First-principles data

Mg<sub>6</sub>Si<sub>2</sub>N (Fm-3m), (111)-oriented surface, t<sub>film</sub> = 14.6 Å / LDA / DOS within ~0.2 eV of E<sub>F</sub>: 0.242 states/eV per atom
SrCuP (P-6m2) / r2SCAN / DOS within ~0.2 eV of E<sub>F</sub>: 0.192 states/eV per atom / average band velocity magnitude at E<sub>F</sub>: 3.269 10⁵ m/s